First-principles data

Task: estimate the PBEsol result for ordered Ag2Te0.5Se0.5 (P21).
Answer: polycrystalline shear modulus in the Voigt-Reuss-Hill approximation 15.21 GPa, Young's modulus (Voigt–Reuss–Hill average) 42.44 GPa, highest zone-center phonon frequency of the computed cell 187.5 cm-1, Ag2Te–Ag2Se mixing energy (P212121 endmembers as reference) 3.898 meV atom⁻¹, Poisson's ratio (Hill) 0.395 and polycrystalline longitudinal elastic wave velocity vl 3.195 km s⁻¹

Task: estimate the MS1 result for ordered Sn0.375Si0.625 (P-43m).
Answer: volume per atom 25.4 A^3/atom

Q: What does r2SCAN+D4 give for Rb2K3NaO2Te (Pmm2) (remark: doubtful)?
A: The average high-frequency dielectric constant is 3.318 and the zero-frequency electronic refractive index (directional average) is 1.822.

Task: estimate the r²SCAN result for wurtzite BeS (P63mc) (at 8 GPa).
Answer: volume per atom 13.5 A^3/atom